orthorhombic Lu2SrS4 (space group Cmcm) was studied in r2SCAN+rVV10, where its computed band gap equals 1.60 eV.
Within r²SCAN, zircon-type cerium(IV) silicate is found to have a density of 5.06 g/cm³ and a cohesive energy of 6.68 eV/atom.